Computed values

When Ga replacing Sn (Ga_Sn) in SnRh3 (I4/mmm) (1 in every 8 substituted) is calculated with r2SCAN meta-GGA, the substitution energy E_sub is -0.26 eV.